rhombohedral Po2Bi2Se (R-3m), neutral Po_Se, pure-element reservoirs, 35-atom supercell
functional: LDA
remark: doubtful: it includes the strain energy of another functional's geometry
formation energy E_f: 0.71 eV

cubic Sn3SrBa4O12 (Im-3m), neutral Sn_i, pure-element reservoirs, 40-atom supercell
functional: MACE-MPA-0 (machine-learned potential)
formation energy E_f: -1.02 eV

Hf4SnAsN2 (P-6m2), neutral N vacancy, 32-atom cell, from the pure elements
functional: PET-OMat-S (machine-learned potential)
formation energy E_f: 3.59 eV

tetragonal ZnRu2V (P4/mmm), neutral Va_V, pure-element reservoirs, 32-atom supercell
functional: MACE-MPA-0 (machine-learned potential)
formation energy E_f: 3.33 eV

Mo2Cr3Fe (R-3m), neutral Cr vacancy, 24-atom cell, from the pure elements
functional: r²SCAN
remark: doubtful: it includes the strain energy of another functional's geometry
formation energy E_f: 0.59 eV

monoclinic BaHBr2 (P2/m), neutral Vac_Ba (16-fold site), pure-element reservoirs, 32-atom supercell
functional: GGA-PBEsol
formation energy E_f: 9.03 eV

La2ZnIn (P4/mmm), neutral In-on-Zn antisite, 32-atom cell, from the pure elements
functional: r²SCAN
formation energy E_f: -0.52 eV

tetragonal Ga4Zn3Sr2Si (P-4m2), neutral Vac_Zn (5-fold site), pure-element reservoirs, 30-atom supercell
functional: BEEF-vdW
formation energy E_f: 0.86 eV

tetragonal PtPdCaGe2 (I-4m2), neutral Vac_Pt, pure-element reservoirs, 25-atom supercell
functional: r²SCAN
formation energy E_f: 1.52 eV

YZr2Ga9 (P4/mmm), neutral C interstitial, 24-atom cell, from the pure elements
functional: PET-MAD-S 1.6 (machine-learned potential)
formation energy E_f: 1.80 eV

YRhZn4 (F-43m), neutral Zn vacancy, 24-atom cell, from the pure elements
functional: revTPSS
remark: doubtful: it includes the strain energy of another functional's geometry
formation energy E_f: 1.84 eV

In4Al3P4As3 (P1), neutral P-on-In antisite (site 4 of 4), 28-atom cell, from the pure elements
functional: GGA-PBEsol
formation energy E_f: 2.12 eV

trigonal PbScIO6 (P312), neutral Vac_O, pure-element reservoirs, 27-atom supercell
functional: GGA-PBEsol
formation energy E_f: 1.89 eV

trigonal Al2MoTi3 (P-3m1), neutral Mo_Al, pure-element reservoirs, 54-atom supercell
functional: PET-MAD-S 1.6 (machine-learned potential)
formation energy E_f: 0.05 eV

tetragonal InSc2MgN (P4/mmm), neutral Vac_In, pure-element reservoirs, 30-atom supercell
functional: r2SCAN+D3(BJ)
formation energy E_f: 3.75 eV

triclinic Ga3BAs4 (P1), neutral Vac_Ga (site 3 of 3), pure-element reservoirs, 32-atom supercell
functional: HSE
remark: doubtful: it includes the strain energy of another functional's geometry
formation energy E_f: 3.57 eV

monoclinic Ni2Co2GeSi3 (Pm), neutral Si_Ge, pure-element reservoirs, 32-atom supercell
functional: HSE
remark: doubtful: it includes the strain energy of another functional's geometry
formation energy E_f: -0.51 eV

trigonal Al6Cu3Ru (P3m1), neutral Vac_Cu (site 3 of 3), pure-element reservoirs, 30-atom supercell
functional: HSE
remark: doubtful: it includes the strain energy of another functional's geometry
formation energy E_f: 1.42 eV

orthorhombic Al3Ga2PAs4 (Imm2), neutral Al_As (site 2 of 4), pure-element reservoirs, 30-atom supercell
functional: GGA-PBEsol
formation energy E_f: 3.21 eV

RhMn3Te8, neutral Mn vacancy in a sheet, 36-atom cell, from the pure elements
functional: HSE
remark: doubtful: it includes the strain energy of another functional's geometry
formation energy E_f: 2.75 eV

trigonal IrRuSrO6 (P312), neutral H_i, pure-element reservoirs, 27-atom supercell
functional: HSE
remark: doubtful: it includes the strain energy of another functional's geometry
formation energy E_f: -1.17 eV

cubic Cu6CaO8 (Fm-3m), neutral Vac_O, pure-element reservoirs, 30-atom supercell
functional: LDA
remark: doubtful: it includes the strain energy of another functional's geometry
formation energy E_f: 2.61 eV

orthorhombic Au3Pt (Pmmm), neutral Vac_Au (next to 10 Au and 2 Pt), Pt-rich environment, 32 atoms per supercell
functional: GGA-PBEsol
formation energy E_f: 0.96 eV

CsCl-type PdCa (Pm-3m), neutral Vac_Pd, Ca-rich environment, 32 atoms per supercell
functional: SevenNet-l3i5 (machine-learned potential)
formation energy E_f: -0.31 eV

monoclinic Sn3Si2 (Cm), neutral Vac_Sn (site 5 of 6), Si-rich environment, 30 atoms per supercell
functional: LDA
formation energy E_f: 1.43 eV

orthorhombic AlGa2Ca (Pnma), neutral Ga_Al, pure-element reservoirs, 32-atom supercell
functional: HSE
remark: doubtful: it includes the strain energy of another functional's geometry
formation energy E_f: -0.05 eV

WAl3 (Pmm2), neutral W vacancy, 32-atom cell, W-rich
functional: r²SCAN
formation energy E_f: 1.37 eV

rhombohedral AlIn6P6As (R3m), neutral Li_i, pure-element reservoirs, 42-atom supercell
functional: rev-vdW-DF2
remark: doubtful: it includes the strain energy of another functional's geometry
formation energy E_f: 0.06 eV

hexagonal AlTa2ZrC2 (P63/mmc), neutral O_i, pure-element reservoirs, 48-atom supercell
functional: r²SCAN
formation energy E_f: -3.83 eV

rhombohedral Ta2Hf2C3 (R3m), neutral Hf_i, pure-element reservoirs, 28-atom supercell
functional: AM05
remark: doubtful: it includes the strain energy of another functional's geometry
formation energy E_f: 7.38 eV

tetragonal AuNb7 (P4/mmm), neutral Vac_Au, Au-rich environment, 32 atoms per supercell
functional: HSE
remark: doubtful: it includes the strain energy of another functional's geometry
formation energy E_f: 3.29 eV

orthorhombic Zr5Ge2Sb (Fmmm), neutral Zr_Ge, pure-element reservoirs, 32-atom supercell
functional: r²SCAN
formation energy E_f: 3.34 eV